Calculated properties

r²SCAN+rVV10 with HSE06 band edges predicts that P63/mmc BN(0001) on P-3m1 Pr2O2S(0001) (remark: 4f levels left out) has a valence band step from Pr2O2S to BN of -0.740 eV and a conduction band step from Pr2O2S to BN of 0.901 eV.

r²SCAN+rVV10 with HSE06 band edges predicts that cubic Si(111) covered by orthorhombic CsS(101), fit 3 has a valence band step from Si to CsS of -1.73 eV and a conduction band step from Si to CsS of -0.142 eV.